First-principles data

Within PBE, Ba(OH)₂·H₂O (space group Pmc2₁) is found to have a volume per atom of 12 Å³/atom.